Calculated properties

crystal & symmetry & theory & remark & mixing enthalpy with respect to P21/m SnFBr and P21/m PbFBr [meV atom⁻¹] \\
\hline
SnPbF2Br2 & Pm & SOGGA & doubtful: it includes the strain energy of another functional's geometry & -0.843 \\
Sn3PbF4Br4 & Cm & HSE06 & doubtful: it includes the strain energy of another functional's geometry & 1.510 \\